Computed values

Crystal; System; Functional; Remark; Gain in potential energy (at 0.8 fs) [eV]; Gain in potential energy (at 5 fs) [eV]; Gain in potential energy (at 9.2 fs) [eV]; Gain in potential energy (at 13.4 fs) [eV]; Gain in potential energy (at 17.6 fs) [eV]; Gain in potential energy (at 21.9 fs) [eV]
HfO2(-111) (monoclinic, clean surface); one impact of a neutral 50 eV Ar atom, 30° from the surface normal, b = 1.97 Å from O (1.0 Å below top) and b = 0.48 Å from Hf (1.5 Å below top), T_slab = 0 K, depth below the uppermost host atom, negative above; r²SCAN molecular dynamics; one trajectory, not a mean; -0.02; -0.02; 0.02; 0.23; 1.05; 5.60